* a-In–Ga–Zn–O with cation ratio In:Ga:Zn = 3:1:2, In atom (bonded to 6 O at 2.09 to 2.32 Å), sample 7, generated by quenching, no defect introduced: HSE06 on r2SCAN geometries (remark: such values missed their lab check, which had only other elements; a learned potential made the glass) quadrupole coupling C_Q of ¹¹⁵In 245 MHz
* a-In–Ga–Zn–O with cation ratio In:Ga:Zn = 4:1:1, In atom (bonded to 6 O at 2.05 to 2.64 Å), sample 4, generated by quenching, no defect introduced: HSE06 on r2SCAN geometries (remark: such values missed their lab check, which had only other elements; a learned potential made the glass) quadrupole coupling C_Q of ¹¹⁵In 248 MHz
* a-InGaO (In:Ga = 3:1), In atom (bonded to 6 O at 2.08 to 2.34 Å) (the lower in coupling of 2 such), sample 4, generated by quenching, no defect introduced: LAK on r2SCAN geometries (remark: such values missed their lab check, which had only other elements; a learned potential made the glass) quadrupole coupling C_Q of ¹¹⁵In -167 MHz
* a-In–Ga–Zn–O with cation ratio In:Ga:Zn = 3:1:1, In atom (bonded to 5 O at 2.06 to 2.20 Å), sample 3, generated by quenching, no defect introduced: DFT-r2SCAN (remark: such values missed their lab check, which had only other elements; a learned potential made the glass) quadrupole coupling C_Q of ¹¹⁵In -198 MHz, field-gradient asymmetry η 0.71